With transition-state theory on PBE0-D3(BJ), we obtain for the gas-phase reaction InCl2(NiPr2) → InHCl2 + iPrN=CMe2 (remark: not checked against measurements) a log10(k∞/s⁻¹) at 200 °C of -2.4, a log10(k∞/s⁻¹) at 300 °C of 0.3 and a log10(k∞/s⁻¹) at 400 °C of 2.2. With ωB97M-V//r2SCAN+rVV10, we obtain for the reaction RuCp2 → Ru(C5H5)* + C5H5* (RuCp2 = bis(cyclopentadienyl)ruthenium) on amorphous Ta2O5 with 4.7 OH per nm² (1.27 nm² cell) (remark: not checked against measurements; one patch of a glass that a learned potential made; the slab has a lower form) an energy of the adsorbed products relative to the separated reactants of 1.12 eV.